Simulation summary

Task: estimate the HSE06@PBE result for cubic double perovskite MoZnSr$_{2}$O$_{6}$ (-2% biaxial strain in the (110) plane).
Answer: computed direct band gap 4.119 eV

Task: estimate the GLLB-SC result for an isolated sheet of germanium(II) sulfide (GeS) (+1% biaxial strain in its plane).
Answer: computed direct band gap 2.551 eV

Q: What does HSE06@PBE give for magnesium difluoride (MgF$_{2}$) [#166]?
A: The computed direct band gap is 8.936 eV.
Experiment gives MgF2 (P42/mnm) a band gap of 12.2 eV.

Q: What does HSE06@PBE give for Ga$_{2}$AlP$_{3}$ (gallium aluminum phosphide) [#44]?
A: The computed direct band gap is 2.695 eV.